First-principles data

## fluorinated wurtzite ZnO(10-10), with 11.9 F per nm², surface Zn atom (bonded to F, and to C of the adsorbate; 0.4 Å above the adsorbate-free surface's top heavy atom) beside reacted GaMe3 (split into C2H6Ga (on F and O) and CH3 (on Zn)), coverage 0.75 per nm²
r2SCAN on r2SCAN+rVV10 geometries results
remark: the surface is metastable, as it has a lower form; other products may be lower
net Bader charge of the zinc atom in the ground state: 1.05 e
final-state Bader charge of Zn, including the core-hole charge: 1.65 e

## Ta (space group P4₂/mnm), substitutional zinc atom, most stable of the symmetry-inequivalent sites
r2SCAN results
Bader charge on Zn: -0.77 e
atomic magnetic moment of zinc: 0 Bohr magnetons
defect relaxation volume: -5.8 Å³
shortest zinc-tantalum distance: 2.71 Å

## NbC (space group Fm-3m), zinc replacing niobium
r2SCAN results
Bader charge on Zn: 1.08 e
atomic magnetic moment of zinc: 0 Bohr magnetons
defect relaxation volume: -0.7 Å³
shortest zinc-carbon distance: 2.25 Å